Calculated properties

With hybrid DFT (HSE06), we obtain for ZrNF (F-43m) a computed band gap of 4.69 eV.
With DFT-PBEsol, we obtain for Al2AsSb (P-4m2) a hole mass (harmonic mean over directions) of 0.188 m_e.
With DFT-PBE, we obtain for a free-standing 2D crystal of Bi5SbS9 an electron affinity of 5.28 eV.
Calculations on Sn5C3 (P-43m) with PET-OMat-S (machine-learned potential) yield a volume of 21.0 Å³/atom.